| Compound | Case | Theory | Remark | Binding energy per atom against isolated adatoms (positive if bound) [eV] |
|---|---|---|---|---|
| a 2-atom Rh cluster on bare Si(100), with buckled dimers (p(2×2)) | lowest form found, including any reaction with the surface | HSE06+D3(BJ)//r2SCAN+rVV10 | the same calculation in r2SCAN+rVV10 missed its lab check; an atom lies within the surface; the lowest form lies wholly beneath the top layer; it reacts with the surface, and a lower structure may well be missing | 0.47 |